DFT results

Task: estimate the transition-state theory on optB88-vdW//r2SCAN+rVV10 result for tricarbonyl(cycloheptatriene)molybdenum adsorbed on amorphous HfO2 with 6.7 OH per nm² (1.19 nm² cell, gas at 10 Pa) (remark: not checked against measurements; one patch of a glass that a learned potential made).
Answer: log10 of the equilibrium fractional coverage by the intact molecule at 250 °C, ignoring reactions -2.8